Computed values

Formula	Symmetry	System	Method	Remark	Result
Ti3Cr3CN5	P3m1	B substituting for N (site 1 of 5), 1 in 20	DFT (r2SCAN)	not the ground state; doubtful	net spin moment of the cell 32.22 μB
Li3SSe3Ta	R3m	As_Se, 1 out of 12	r²SCAN+D3(BJ)	-	net spin moment of the cell 1 μB; largest spin moment on one atom 0.373 μB
Al4As7Ga3	Cm	neutral V_Al (site 1 of 4), cell size N_atoms = 28	PBEsol+D3(BJ)	-	net spin moment of the cell 0.958 μB; largest spin moment on one atom 0.108 μB
MnNNi2Pt	P4/mmm	Cu_Mn, 1 out of 8	HISS	-	net spin moment of the cell 3.228 μB; largest spin moment on one atom 3.731 μB
karrooite (magnesium dititanate)	Cmcm	Si_O (next to 2 Mg and 2 Ti), 1 out of 30	DFT (r2SCAN)	-	net spin moment of the cell 2 μB; largest spin moment on one atom 0.751 μB
palmierite-type barium orthovanadate	-	Rb_Ba (6-fold site), 1 out of 6	DFT (r2SCAN)	-	net spin moment of the cell 1 μB; largest spin moment on one atom 0.275 μB
CaLa2O4	Fd-3m	Cl_O, 1 out of 16	DFT (LDA)	doubtful: the moment doesn't fit the electron count, so bands are partly filled on this k-mesh	net spin moment of the cell 0.879 μB; largest spin moment on one atom 0.228 μB
zincblende magnesium selenide	-	Ge_Se, 1 out of 27	DFT (r2SCAN)	-	net spin moment of the cell 2 μB; largest spin moment on one atom 0.736 μB